Calculated properties

PET-MAD-S 1.6 (machine-learned potential) run on mercury zinc telluride HgZnTe2 (R3m), biaxially strained by +2.4% in the (0001) plane finished: strain energy per atom = 8.404 meV per atom, average in-plane stress (tensile positive) = 1.742 GPa
DFT-PBE run on In1 Li1 Se1 Te1 (I212121), biaxially strained by +0.75% in the (001) plane finished: computed smallest direct gap = 1.438 eV
DFT-r2SCAN run on tantalum niobium nitride TaNb3N4 (R-3m) finished: atomic volume = 11 A^3/atom
vdW-DF-C09 run on Hf2 S1 Se5 Zr1 (P3m1), +1.6% biaxial strain in (0001), no Poisson relaxation finished: computed bandgap energy = 0.5 eV